DFT results

Task: estimate the r²SCAN result for substitutional Zr at the Al site of the Σ5 (310)[001] symmetric tilt grain boundary in CsCl-type RhAl (1 solute atom per 0.84 nm²) (remark: not checked against measurements).
Answer: Rice-Wang change in work of separation per solute atom, solute left in its as-cleaved position (negative if embrittling) 0.24 eV, ΔW_sep (solute at its as-cleaved surface site) 0.05 J/m^2 and energy to transfer the solute from a substitutional site in bulk RhAl to the free-surface site where cleavage leaves it -0.96 eV